TASK on r2SCAN geometries predicts that anatase TiO2 (I41/amd) with W at 3.12% of the Ti positions and a dopant density of 9.1 × 10²⁰ /cm³ (neutral dopants in a periodic supercell, undoped r2SCAN lattice parameters, without SOC) (remark: not checked against measurements) has a mean energy of the majority-spin W d level in the conduction band (above the valence band edge) of 3.82 eV, a bottom of the majority-spin W d level in the conduction band (above the valence band edge) of 3.78 eV, a top of the majority-spin W d level in the conduction band (above the valence band edge) of 3.86 eV, a filling of the majority-spin W d level in the conduction band of 0.0 % and a share on W of the majority-spin W d level in the conduction band of 30 %.